First-principles data

Formula & Symmetry & System & Theory & Remark & Result \\
\hline
CaBiO5P & #14 & (001) surface & r2SCAN & - & ionisation energy 6.13 eV \\
Zn4PSeSCl & Pmmn & - & the study of doping limits (r²SCAN+rVV10, against HSE06's band edges) & - & upper limit of the Fermi level under n-type doping, measured down from the CBM 1.15 eV; p-type Fermi level limit above E_v 0.30 eV; lesser of the p-type doping limit above E_V and the n-type doping limit below E_C 0.30 eV \\
FeNi19O20 & #2 & - & r²SCAN+U & - & saturation magnetic polarisation J_s 0.06 T \\
PaSc7Bi7AcSr16O48 & #2 & - & Slack's formula on r²SCAN's elastic constants & - & κ_L (Slack, 300 K) 2.6 W/m·K \\
π-yttrium orthoborate & - & - & r2SCAN & - & energy gain upon hole self-trapping 0.70 eV; energy of the self-trapped hole level above the valence band maximum 2.11 eV \\
Ca4Pb4FeAl3V4O24 & P-43m & - & HSE06 & - & calculated band gap E_g 2.17 eV \\
GeWO4 & #14 & - & r2SCAN & - & average surface energy γ_avg of the Wulff particle 0.31 J/m2; fractional area of the dominant set of symmetry-equivalent faces on the Wulff polyhedron 43 %; degree of flatness of the equilibrium particle shape 1.51; particle elongation (Gibbs–Wulff construction) 1.06; sphericity (Wulff construction) 0.81; formation energy of a 5 nm nanoparticle -1.899 eV/atom \\
Ca7Y8Mn8GeNb8O48 & P1 & - & r2SCAN & - & volume 12.2 Å³ per atom \\
Li29Zn2O(CN2)15(NH2) & #8 & - & r2SCAN & - & magnetic moment 0.00 μB/atom \\
IrZrSi & #62 & (101) surface & PBEsol & - & surface formation energy 2.33 J/m2 \\
CdSb2O6 & #149 & (20-21) surface & r2SCAN & may be polar & surface formation energy 1.18 J/m2 \\
AlRuLu2 & #123 & - & RPA on RPBE's orbitals, for r²SCAN's lowest face & - & surface energy γ (RPA) 1.37 J/m2 \\
BeTi2Ge3Te & #129 & - & r2SCAN & - & volume 17.3 Å³ per atom \\
PtTa2C & #194 & - & r2SCAN & - & volume 14.2 Å³ per atom \\
Ba2HfS6 & P21 & no spin & r²SCAN+rVV10 & - & ρ_calc 4.44 g/cm^3; atomization energy per atom 4.99 eV/atom \\
Li2SrCdAs2 & P3m1 & - & r²SCAN+rVV10 & - & hydrogenic donor binding energy 3.7 meV; hydrogenic donor radius 102.1 Å; static dielectric constant for point-charge screening 19.0 \\